Simulation summary

## AgHg2GaS4 [I-42m], Cu substituting for Ag, 1 in 4
r2SCAN results
cell length a: 5.764 Å
lattice constant c: 11.25 Å
average distance from the impurity site to the 4 nearest atoms: 2.370 Å
relative change in mean atomic volume: -1.743 %

## intermetallic AgIn8 [I4/mmm], (1 0 0) face, 14.7 Å film
r2SCAN results
remark: doubtful
D(E) averaged from about 0.2 eV below to about 0.2 eV above EF: 0.402 states/eV per atom

## BaGa3Al, (100) film, about 11 Å thick
HISS results
workfunction: 3.60 eV

## beryllium cadmium tin arsenide BeCdSn2As4 [I-4], (1 0 0) face, 5.8 Å film
PBEsol results
surface formation energy: 0.69 J m⁻²

## scandium telluride ScTe2 [Immm]
r2SCAN results
enthalpy of formation: -1.13 eV/atom

## francium aluminum antimonide Fr2AlSb2 [C2/c], v_Al^0, 30-atom cell, from the pure elements
r2SCAN results
remark: doubtful: a reported test of magnetic order or of stability may not show what is said of it
formation energy E_f: 0.74 eV

## intermetallic La2Zn5Al3 [P-4m2]
r2SCAN results
cell length a: 4.339 Å
lattice constant c: 10.57 Å

## Zr3Ti3Sn2Si [P-62m]
HSE06 results
bulk elastic modulus: 123 GPa